r2SCAN+rVV10 run on BiGaLaSb (C222_1, orthorhombic) finished: intermediate principal plasma energy normalized to the largest = 1, solar absorption efficiency of a flat surface = 46 %, daylight transmittance at a film thickness of 10 nm = 24 %, −ε_1/ε_2 at 633 nm = 0.00, spectral reflectance at 633 nm = 48 %, ΔR between polarizations at 633 nm = 1 points
r²SCAN run on Fe3MnSi4 (R3, rhombohedral) finished: ρ = 6.25 g/cm3, formation energy with respect to competing phases = 26 meV atom⁻¹, cohesion energy = 4.77 eV atom⁻¹, D(E_F) = 0.53 per eV per atom
r²SCAN run on Y3Bi2Te (I4/mmm) finished: volume = 31 Å³ per atom
r2SCAN+rVV10 run on CdLi2S4Sn (Pmn2_1, orthorhombic) finished: formation energy from the elements = -1.0 eV atom⁻¹